Within PET-OMat-S (machine-learned potential), tetragonal NiPtGeSi in P4mm is found to have an elastic constant C44 of 58.19 GPa.
InSc2AlO6 in R3 was studied in SevenNet-0 (machine-learned potential), where its elastic constant C44 equals 72.35 GPa, its highest zone-centre vibration of the computed cell equals 628.6 cm⁻¹, its Poisson's ratio (Hill average) equals 0.315, its longitudinal speed of sound in a polycrystal equals 7.526 km/s, its transverse speed of sound in a polycrystal equals 3.912 km/s and its elastic Debye temperature equals 579.1 K.
Within GGA-PBEsol, trigonal Al$_2$NP in P3m1 (remark: doubtful) is found to have an elastic constant C44 of 48.47 GPa, a Poisson's ratio (Hill average) of 0.299 and a Vickers hardness (empirical estimate) of 8.211 GPa.
rhombohedral Ga$_4$InP$_2$As$_3$ in R3m was studied in GFN1-xTB (tight binding), where its elastic constant C44 equals 23.32 GPa, its Poisson's ratio (Hill average) equals 0.300 and its Vickers hardness (empirical estimate) equals 4.361 GPa.
Within MACE-MPA-0 (machine-learned potential), rhombohedral Ti$_2$CO in R$\bar{3}$m is found to have an elastic constant C44 of 100.7 GPa.
D019 SnMg$_3$ was studied in MACE-MPA-0 (machine-learned potential), where its elastic constant C44 equals 11.62 GPa, its Poisson's ratio (Hill average) equals 0.356, its longitudinal speed of sound in a polycrystal equals 4.148 km/s, its transverse speed of sound in a polycrystal equals 1.963 km/s and its elastic Debye temperature equals 232.0 K.
Within PET-OMat-S (machine-learned potential), tetragonal CoFeMn in I4mm is found to have an elastic constant C44 of 110.1 GPa, a Poisson's ratio (Hill average) of 0.209, a longitudinal speed of sound in a polycrystal of 5.226 km/s, a transverse speed of sound in a polycrystal of 3.170 km/s and an elastic Debye temperature of 462.0 K.
Within PBE+D3(BJ), rhombohedral MgSiN$_2$ in R3m is found to have an elastic constant C44 of 55.31 GPa.